r2SCAN+rVV10 predicts that the etch step (*O)2SiF2 + CH3F(g) → (*O)SiF3 + *OCH3 (CH3F breaking the Si-O back bond) on amorphous SiO2 with 4.1 × 10¹⁴ F atoms/cm² (at the Si that starts bonded to F at 1.56, F at 1.58, O at 1.60 and O at 1.61 Å, whose 1.61 Å bond breaks, 1.45 nm² cell) (remark: one patch of a glass that a learned potential made; one site of one small amorphous model; the surface is metastable, as it has a lower form; charges from the smooth valence density) has an atoms-in-molecules charge on the reacting oxygen atom in the transition structure of -1.52 e, an atoms-in-molecules charge on the reacting silicon atom in the transition structure of 3.29 e, an atoms-in-molecules charge on the reacting carbon atom in the transition structure of 0.08 e and an atoms-in-molecules charge on the reacting fluorine atom in the transition structure of -0.76 e.